First-principles data

## Ga2GeSe in I-42d
vdW-DF-cx results
enthalpy of formation: -0.26 eV/atom

## 6H-silicon carbide in P63mc, hexagonal
DFT (r2SCAN) results
enthalpy of formation: -0.30 eV/atom
measured: formation enthalpy -65.2 kJ/mol (6H, 298 K)

## Gd7InV8F48 in Fm-3m, cubic
r2SCAN+U results
enthalpy of formation: -3.64 eV/atom

## Sc2CoAgSn2 in Pmc21, orthorhombic
r2SCAN+rVV10 results
enthalpy of formation: -0.45 eV/atom

## SrCr2O4 in Pmmn
DFT (r2SCAN) results
enthalpy of formation: -2.68 eV/atom

## MgB2O4 in Pbcn
DFT (r2SCAN) results
enthalpy of formation: -2.69 eV/atom

## Ca2Pt2Al in C2/c, monoclinic
DFT (r2SCAN) results
enthalpy of formation: -1.09 eV/atom

## Ca4PtZn3 in Pmm2, orthorhombic
DFT (r2SCAN) results
enthalpy of formation: -0.48 eV/atom